crystal & case & theory & remark & log10(R_Cu(111)/R_SiO2) for uptake at 250 °C \\
\hline
clean Cu(111) compared with amorphous SiO2 with an OH density of 4.1 nm⁻² & initial uptake of MoCl5 after the inhibitor (dimethylamino)trimethylsilane (100 Pa; a full layer wherever it stays), precursor at 10 Pa & transition-state theory on optB88-vdW//r²SCAN+rVV10 (no better than guessing on published processes) & r2SCAN+rVV10 missed its lab check on sticking probabilities; first steps on ideal surfaces, not a film's selectivity; one patch of a glass that a learned potential made; the slab has a lower form; this approach missed its lab check on selectivity & 13.7 \\